First-principles data

compound; system; theory; remark; C_Q (e²qQ/h) of ⁶⁷Zn [MHz]; quadrupole asymmetry parameter η
amorphous InGaZnO4 (cooled at 3 K/ps); "Zn atom (bonded to 4 O; 2.41 Å from the defect) at an O vacancy holding two H (charge +2; as one H on metal and a hydroxyl; the missing O was bonded to 3 Ga; nearest metals Ga at 1.6 Å, Ga at 2.1 Å, Ga at 2.7 Å, Ga at 2.9 Å and In at 3.4 Å)"; DFT-r2SCAN; "such values missed their lab check; a learned potential made the glass; includes a lasting rearrangement of the glass"; 20.5; 0.47